Task: estimate the BEEF-vdW on rescaled rev-vdW-DF2 geometries result for interstitial F in the Ti(0001) subsurface (1.9 fluorine atoms per nm², in the most stable of the sites lying 2.15 to 4.3 Å under the surface) (remark: the same calculation in rev-vdW-DF2 missed its lab check on pure metals; magnetic, but relaxed without spin).
Answer: F absorption energy relative to gas-phase HF − ½ H2 (negative = exothermic) -1.00 eV and energy with respect to surface-adsorbed F 1.88 eV

Q: What does rev-vdW-DF2 give for tetragonal MoSi2(110) (Mo/Si-terminated) with P in a subsurface interstitial site (1.9 phosphorus atoms per nm², in the most stable of the sites lying 2.15 to 4.3 Å under the surface) (remark: this method missed its lab check on pure metals; metastable, as a structure with a displaced host atom lies over 1 eV lower)?
A: The phosphorus absorption energy (gas reference: PH3 minus 3/2 H2, negative for exothermic uptake) is 4.87 eV and the energy with respect to surface-adsorbed P is 6.60 eV.